Computed values

## model structure 3 for the SiO2-on-Si(001) system, Si vacancy with added 3 H (charge +1; 3.3 Å into the Si from the interface; nearest its centre are H at 1.1 Å, H at 1.2 Å and H at 1.2 Å) in a stack
PBEsol on HSE06 geometries results
remark: atoms' shifts narrowly missed their lab check; one small model of the interface
defect-induced initial-state Si 2p binding-energy shift averaged over 2 atoms 3.9 Å from the defect center (lower-valued of 2 site types at that distance): 0.15 eV
defect-induced Si 2p BE shift without final-state effects (one atom 3.9 Å from the defect center, higher signed value of the 2 site types there): 0.22 eV
defect-induced Si 2p core-level binding energy shift (initial-state approximation, single atom at 4.0 Å from the defect centre, lower-valued of 2 groups there): 0.16 eV
defect-induced Si 2p BE shift without final-state effects (one atom 4.0 Å from the defect center, higher signed value of the 2 site types there): 0.46 eV
O 1s ΔBE due to the defect (initial state, single atom, r = 4.1 Å from the defect centre): 0.20 eV
defect-induced initial-state Si 2p binding-energy shift averaged over 3 atoms 4.1 Å from the defect center: 0.14 eV

## SiO2/Si0.75Ge0.25(110) stack with the Si0.75Ge0.25 coherently strained to silicon, interstitial H (charge +1; 1.4 Å into the Si0.75Ge0.25 from the interface; nearest its centre are H at 0.0 Å, Si at 1.6 Å and Si at 1.7 Å) in a stack
PBEsol on HSE06 geometries results
remark: atoms' shifts narrowly missed their lab check; one small model of the interface
Si 2p ΔBE due to the defect (initial state, single atom, r = 4.1 Å from the defect centre): 0.34 eV

## amorphous InGaZnO4 with an amorphous SiO2 overlayer, O vacancy with 2 N in place of 2 O beside it (charge 0; 1.0 Å into the amorphous InGaZnO4 from the interface; nearest its centre are In at 2.1 Å, In at 2.5 Å and N at 2.5 Å) in a stack
PBEsol on HSE06 geometries results
remark: atoms' shifts narrowly missed their lab check; one small model of the interface; includes a wider rearrangement of the stack
Si 2p ΔBE due to the defect (initial state, single atom, r = 3.9 Å from the defect centre): 0.04 eV
O 1s ΔBE due to the defect (initial state, single atom, r = 4.0 Å from the defect centre): 0.02 eV
O 1s ΔBE due to the defect (initial state, single atom, r = 4.2 Å from the defect centre): -0.25 eV
In 3d ΔBE due to the defect (initial state, single atom, r = 4.3 Å from the defect centre): -0.25 eV
O 1s ΔBE due to the defect (initial state, single atom, r = 4.6 Å from the defect centre): -0.22 eV
O 1s ΔBE due to the defect (initial state, single atom, r = 4.8 Å from the defect centre): -0.18 eV

## HfO2/SiO2/Si0.75Ge0.25(001) (channel strained to Si), N on Si's site with added H (charge 0; 3.2 Å into the Si0.75Ge0.25 from the Si0.75Ge0.25/SiO2 interface at the channel's upper face; nearest its centre are H at 1.0 Å, N at 1.0 Å and Si at 2.1 Å) in a stack
PBEsol on HSE06 geometries results
remark: atoms' shifts narrowly missed their lab check; one small model of the interface; the alloy is an ordered stand-in
Si 2p ΔBE due to the defect (initial state, single atom, r = 2.1 Å from the defect centre): 0.82 eV
defect-induced initial-state Si 2p binding-energy shift averaged over 2 atoms 2.2 Å from the defect center: 0.84 eV
Si 2p ΔBE due to the defect (initial state, single atom, r = 2.5 Å from the defect centre): -0.51 eV
defect-induced initial-state Ge 2p binding-energy shift averaged over 3 atoms 3.6 Å from the defect center: 0.05 eV
defect-induced initial-state Si 2p binding-energy shift averaged over 2 atoms 3.7 Å from the defect center: 0.18 eV
defect-induced Si 2p core-level binding energy shift (initial-state approximation, single atom at 3.8 Å from the defect centre, lower-valued of 2 groups there): -0.12 eV